- zinc-blende SiGe (space group F-43m), interstitial Zn, an ordered alloy, net spin 1 μB at charge +1 and 0 μB at charge 0: r²SCAN mass-weighted atomic displacement between the relaxed +1 and 0 charge states 0.48 amu^½ Å, maximum displacement of any atom between the q = +1 and q = 0 geometries 0.02 angstrom
- monoclinic HfO2 (space group P21/c), Tc on Hf's site, net spin 1 μB at charge -4 and 0 μB at charge -5: DD-r2SCAN (remark: one charge is never the lowest (negative U)) mass-weighted atomic displacement between the relaxed -4 and -5 charge states 2.39 amu^½ Å, maximum displacement of any atom between the q = -4 and q = -5 geometries 0.13 angstrom
- quartz (SiO2) (space group P3221, No. 154), Pd_Si, net magnetization 0 μB (q = -2), 1 μB (q = -3): DD-r2SCAN (remark: an unsure charge correction; a lower state was found) mass-weighted atomic displacement between the relaxed -2 and -3 charge states 10.01 amu^½ Å, maximum displacement of any atom between the q = -2 and q = -3 geometries 1.06 angstrom
- 4H-SiC, Ta_i, net magnetization 1 μB (q = +2), 0 μB (q = +1): r²SCAN mass-weighted atomic displacement between the relaxed +2 and +1 charge states 1.21 amu^½ Å, maximum displacement of any atom between the q = +2 and q = +1 geometries 0.08 angstrom
- β-Ga2O3, Li_Ga, Ga site surrounded by 4 O atoms averaging 1.84 Å away, m_tot(q = 0) = 2 μB, m_tot(q = -1) = 1 μB: r²SCAN mass-weighted atomic displacement between the relaxed 0 and -1 charge states 2.35 amu^½ Å, maximum displacement of any atom between the q = 0 and q = -1 geometries 0.18 angstrom
- interstitial H near the interface of amorphous HfO2 on monolayer MoS2, 5.4 Å into the amorphous HfO2 from interface 2, bonded to 1 O at charge +1, bonded to 3 Hf at charge -1: HSE06+D3(BJ) (remark: one site in one model; one charge is only metastable; this method missed its lab check; includes rebonding) ΔQ between the relaxed geometries of charge states +1 and -1 10.5 amu^½ Å
- Si, Ag_Si, net magnetization 2 μB (q = +1), 1 μB (q = 0): r²SCAN (remark: the spin is unsure) mass-weighted atomic displacement between the relaxed +1 and 0 charge states 0.96 amu^½ Å, maximum displacement of any atom between the q = +1 and q = 0 geometries 0.06 angstrom
- interstitial O near the interface of amorphous Al2O3 on amorphous InGaZnO4, 0.8 Å into the amorphous InGaZnO4 from interface 1, bonded to 1 O at charge +2, bonded to 1 Al + 1 Ga + 1 Zn at charge -2: HSE06 (remark: one site in one model; this method missed its lab check; includes rebonding) ΔQ between the relaxed geometries of charge states +2 and +1 9.1 amu^½ Å
- bixbyite In2O3 (space group Ia-3), vacancy of O, net spin 0 μB at charge +2 and 1 μB at charge +1: HISS mass-weighted atomic displacement between the relaxed +2 and +1 charge states 2.74 amu^½ Å, maximum displacement of any atom between the q = +2 and q = +1 geometries 0.13 angstrom
- GaN, Sr_Ga, net magnetization 2 μB (q = +1), 1 μB (q = 0): HISS mass-weighted atomic displacement between the relaxed +1 and 0 charge states 2.31 amu^½ Å, maximum displacement of any atom between the q = +1 and q = 0 geometries 0.14 angstrom
- sapphire (Al2O3), Sb_Al, net magnetization 1 μB (q = +1), 0 μB (q = 0): r²SCAN (remark: one charge is never the lowest (negative U)) mass-weighted atomic displacement between the relaxed +1 and 0 charge states 2.02 amu^½ Å, maximum displacement of any atom between the q = +1 and q = 0 geometries 0.14 angstrom
- InP, v_P, net magnetization 1 μB (q = 0), 0 μB (q = -1): HISS (remark: one charge is never the lowest (negative U)) mass-weighted atomic displacement between the relaxed 0 and -1 charge states 6.48 amu^½ Å, maximum displacement of any atom between the q = 0 and q = -1 geometries 0.27 angstrom